First-principles data

transition-state theory on ωB97M-V//r2SCAN+rVV10 gives the etch step (*Ge)2(*SiH)GeH + HF(g) + H2O(g) → (*Ge)2(*SiH)GeF + H2(g) + H2O(g) (HF replacing H, with H2O as the proton's relay) on Si0.5Ge0.5(100)-(2×1) with one H per dimer atom (surface area of 1.22 nm² per cell) (remark: r2SCAN+rVV10 missed its lab check on barriers; one random arrangement of the alloy) a log10 of the rate constant (s⁻¹) from the adsorbed state at 25 °C of -16.7, a log10 of the rate constant (s⁻¹) from the adsorbed state at 250 °C of -4.2 and a log10 of the rate constant (s⁻¹) from the adsorbed state at 600 °C of 2.5. GGA-PBEsol predicts that wurtzite ZnO with 16.7% Mg on the cation sublattice ((0001) growth plane, -3% biaxial strain, disorder represented by a single quasi-random Zn40Mg8O48 supercell) (remark: not checked against measurements) has a clamped static relative permittivity perpendicular to the c axis of 8.50 and an ε_zz (static, z ∥ c) at constant strain of 9.13. r2SCAN+rVV10 predicts that tBuOH adsorbed on bare C54-TiSi2(001) (intact molecule, surface coverage 0.64 nm^-2) (remark: not checked against measurements; the thin slab distorts; the surface is metastable, as it has a lower form) has an adsorption energy (negative if bound) of -1.28 eV. RPBE//rev-vdW-DF2 predicts that the reaction SiI2* → SiI* + I* on Ru/Si-terminated CsCl-type RuSi(110) (remark: not checked against measurements) has an energy of reaction with all species adsorbed separately of -0.69 eV.